r2SCAN with semicore states run on amorphous In2O3, O atom (bonded to 4 In at 2.12 to 2.23 Å) (the higher in coupling of 2 such), defect-free, quenched sample 7 (remark: such values missed their lab check; a learned potential made the glass) finished: ¹⁷O QCC (C_Q) = 2.22 MHz
r²SCAN run on amorphous In-Ga-Zn oxide (In:Ga:Zn = 1:2:1), O atom (bonded to 2 Ga and 1 Zn; 3.36 Å from the defect) at interstitial H (charge +1; as a hydroxyl; nearest metals Ga at 2.3 Å, Ga at 2.6 Å, In at 2.7 Å, Ga at 2.8 Å and In at 3.0 Å) (remark: such values missed their lab check; a learned potential made the glass) finished: ¹⁷O QCC (C_Q) = 4.15 MHz, electric-field-gradient (EFG) asymmetry η = 0.77
LAK on r2SCAN geometries run on amorphous indium zinc oxide with an atomic In:Zn ratio of 1:1, O atom (neighbours In at 2.07 Å (which has 5 O), In at 2.21 Å (6 O), In at 2.26 Å (6 O), In at 2.51 Å (5 O); 2.67 Å from the defect) at an O vacancy (charge 0; the missing O was bonded to 4 In; nearest metals In at 1.4 Å, In at 2.0 Å, In at 2.4 Å, In at 2.5 Å and Zn at 3.3 Å) (remark: such values missed their lab check; a learned potential made the glass) finished: ¹⁷O QCC (C_Q) = -2.46 MHz, electric-field-gradient (EFG) asymmetry η = 0.44
LAK on r2SCAN geometries run on amorphous indium gallium oxide with an atomic In:Ga ratio of 1:2, O atom (bonded to 2 In and 2 Ga; 2.13 Å from the defect) at an O vacancy with one H 3.6 Å away (charge -1; as H on metal; the missing O was bonded to 1 In and 2 Ga; the metals nearest to the vacant site are In at 1.5 Å, Ga at 1.7 Å, In at 2.5 Å, Ga at 3.0 Å and Ga at 3.3 Å) (remark: such values missed their lab check; a learned potential made the glass; metals trap two of the electrons, and in HSE06 such forms are almost never as stable as charge +1) finished: ¹⁷O QCC (C_Q) = 1.18 MHz